formula  system  theory  remark  result
glassy Co68P19W13  -  r2SCAN  a learned potential made the glass  cv (harmonic, 500 K) 0.343 J g⁻¹ K⁻¹; cv (harmonic, 600 K) 0.347 J g⁻¹ K⁻¹
In0.58Sn0.3Ga0.12O1.65 glass  -  r2SCAN  a learned potential made the glass  DC dielectric constant 14.983
N18.18O45.45Si36.36 glass  Sn-on-Si substitution (SnSi)  HSE06  this method missed its lab check in oxides; a learned potential made the glass; HSE06 spreads holes too much in silica; often inside a band  standard deviation of the site distribution of vertical levels for the -1 to -2 transition, referenced to the valence band top 0.69 eV
Al0.65Si0.35O1.22N0.3 glass  -  r2SCAN+rVV10  a learned potential made the glass; this method failed its lab check; its conductivities tend to be low  κAF at room temperature 1.31 W/(m K); thermal diffusivity κ/(ρc) at room temperature 0.576 mm²/s